First-principles data

| Compound | Symmetry | Theory | Result | lab value |
|---|---|---|---|---|
| alpha-vanadium pentoxide | Pmmn | r2SCAN+rVV10 | heat of formation -2.5 eV/atom | formation enthalpy -380.6 kcal/mol (298 K) |
| Nb₃O₁₆Ti₃W₂ | C2 | r2SCAN+rVV10 | atomic volume 11 Å3/atom | - |
| Hf₂S₆Ti | C2/m | rev-vdW-DF2 | atomic volume 21 Å3/atom | - |
| ordered Cd₀.₂₅Zn₀.₇₅Sb₂ | C2 | r2SCAN meta-GGA | net spin moment 0.0 μ_B/atom | - |